DFT results

Task: estimate the transition-state theory on rev-vdW-DF2//r²SCAN+rVV10 result for the etch step (*Si)2(*SiBr)SiBr + HBr(g) → (*Si)2SiBr2 + *SiHBr (HBr breaking the Si-Si dimer bond) on (2×1)-reconstructed Si(100) carrying one Br on every dimer atom (1.18 nm² slab cell) (remark: r2SCAN+rVV10 missed its lab check on barriers).
Answer: log10 r (r in s⁻¹ per free site) from the gas phase at 1 Torr, 25 °C -26.4, log10 r (r in s⁻¹ per free site) from the gas phase at 1 Torr, 250 °C -14.0, log10 r (r in s⁻¹ per free site) from the gas phase at 1 Torr, 600 °C -7.3, log10 of the unimolecular rate constant in s⁻¹ at 25 °C, adsorbed state to transition state -19.9 and log10 of the unimolecular rate constant in s⁻¹ at 250 °C, adsorbed state to transition state -6.7

Task: estimate the transition-state theory on RPBE//r²SCAN+rVV10 result for the etch step (*O)2Si(OH)2 + HCl(g) → (*O)SiCl(OH)2 + *OH (HCl breaking the Si-O back bond) on amorphous SiO2 slab with an areal density of 4.1 OH per nm² (starting geometry around one Si atom: Si-O bonds of 1.60, 1.63, 1.64 and 1.64 Å, in a cell of 1.45 nm²) (remark: r2SCAN+rVV10 missed its lab check on barriers; one patch of a glass that a learned potential made; one site of one small amorphous model; the surface is metastable, as it has a lower form).
Answer: log10 r (r in s⁻¹ per free site) from the gas phase at 1 Torr, 25 °C -24.5, log10 r (r in s⁻¹ per free site) from the gas phase at 1 Torr, 250 °C -13.0 and log10 r (r in s⁻¹ per free site) from the gas phase at 1 Torr, 600 °C -6.8